Computed values

[DFT-LDA] CoPd2Ni (Pmm2): density of states within about 0.2 eV of the Fermi level = 1.098 states/eV per atom, mean Fermi velocity = 2.883 10⁵ m/s, spin polarisation near the Fermi level = -70.71 %, largest spin moment on one atom = 1.897 μB
[DFT-LDA] NiFe₂Mn (P4mm) (remark: doubtful): density of states within about 0.2 eV of the Fermi level = 1.237 states/eV per atom, mean Fermi velocity = 2.643 10⁵ m/s, spin polarisation near the Fermi level = 23.01 %, largest spin moment on one atom = 2.077 μB
[r2SCAN meta-GGA] ZrPbNAs (P3m1): density of states within about 0.2 eV of the Fermi level = 0.389 states/eV per atom, mean Fermi velocity = 7.338 10⁵ m/s
[DFT-LDA] CoMn (Pm3̄m), -3% equibiaxial strain in (111): density of states within about 0.2 eV of the Fermi level = 1.073 states/eV per atom, mean Fermi velocity = 2.673 10⁵ m/s, spin polarisation near the Fermi level = 74.47 %, largest spin moment on one atom = 2.435 μB, energy relative to the unstrained cell = 31.50 meV/atom, mean in-plane stress, positive in tension = -16.08 GPa
[r2SCAN meta-GGA] CoMnB₂ (I4̄m2): density of states within about 0.2 eV of the Fermi level = 0.468 states/eV per atom, spin polarisation near the Fermi level = -8.96 %, largest spin moment on one atom = 2.355 μB
[DFT-LDA] CuPt (P3m1): density of states within about 0.2 eV of the Fermi level = 0.530 states/eV per atom
[RPBE] CuIr₂FeTi₄ (R3̄m): density of states within about 0.2 eV of the Fermi level = 0.732 states/eV per atom, spin polarisation near the Fermi level = 32.18 %, largest spin moment on one atom = 1.202 μB
[r2SCAN meta-GGA] WNbTaC₃ (P3m1), -1.5% equibiaxial strain in (0001): density of states within about 0.2 eV of the Fermi level = 0.379 states/eV per atom, energy relative to the unstrained cell = 9.192 meV/atom, mean in-plane stress, positive in tension = -9.299 GPa
[DFT (PBEsol)] NiLu₂SiS₆ (P4/mmm), using the La₂NiSiS₆ cell parameters: density of states within about 0.2 eV of the Fermi level = 0.400 states/eV per atom
[DFT (PBE)] GeTaCSn (Pmm2), pressurized to 5 GPa: density of states within about 0.2 eV of the Fermi level = 0.505 states/eV per atom
[optB88-vdW] ordered Ge₀.₅SiSn₀.₅C (Imm2): density of states within about 0.2 eV of the Fermi level = 0.259 states/eV per atom
[DFT (PBEsol)] ordered Sn₀.₁Si₀.₉ (R3m), using the GeSi₉ cell parameters: density of states within about 0.2 eV of the Fermi level = 0.097 states/eV per atom
[DFT (PBEsol)] TaVN2 (Pmm2), -3% uniaxial strain along [100], other dimensions held: density of states within about 0.2 eV of the Fermi level = 0.117 states/eV per atom
[DFT (PBEsol)] NiCo₂Si₆ (P3̄m1): density of states within about 0.2 eV of the Fermi level = 0.220 states/eV per atom
[TPSS] In₃Ag (Cmmm): density of states within about 0.2 eV of the Fermi level = 0.398 states/eV per atom, mean Fermi velocity = 11.35 10⁵ m/s
[DFT-LDA] CuCoP (P-62m): density of states within about 0.2 eV of the Fermi level = 0.739 states/eV per atom
[DFT (PBEsol)] NiV₂Si₆ (Immm): density of states within about 0.2 eV of the Fermi level = 0.470 states/eV per atom
[revTPSS] Sn₂CuAg₅ (Pmm2), -3% equibiaxial strain in (100) (remark: doubtful): density of states within about 0.2 eV of the Fermi level = 0.238 states/eV per atom
[r2SCAN meta-GGA] ZrCo₂Si₂ (I4/mmm): density of states within about 0.2 eV of the Fermi level = 0.432 states/eV per atom
[r2SCAN meta-GGA] SnSi₄CGe₄ (Cm), +0.8% equibiaxial strain in (001): density of states within about 0.2 eV of the Fermi level = 0.074 states/eV per atom, energy relative to the unstrained cell = 1.339 meV/atom, mean in-plane stress, positive in tension = 1.396 GPa
[DFT (PBE)] Ti2NbVSi4 (Pmmm), -1.5% biaxial strain in the (001) plane: density of states within about 0.2 eV of the Fermi level = 0.603 states/eV per atom, energy relative to the unstrained cell = 3.246 meV/atom, mean in-plane stress, positive in tension = -2.199 GPa
[LAK] NbScB₄ (P6/mmm): density of states within about 0.2 eV of the Fermi level = 0.154 states/eV per atom
[PBEsol+D3(BJ)] selenium (Se) (C2/m) (remark: doubtful): density of states within about 0.2 eV of the Fermi level = 0.172 states/eV per atom, mean Fermi velocity = 6.470 10⁵ m/s
[DFT (PBEsol)] Pd₂CoMn (Pmmm), +2.4% equibiaxial strain in (100): density of states within about 0.2 eV of the Fermi level = 0.877 states/eV per atom, mean Fermi velocity = 3.037 10⁵ m/s, spin polarisation near the Fermi level = -63.67 %, largest spin moment on one atom = 3.791 μB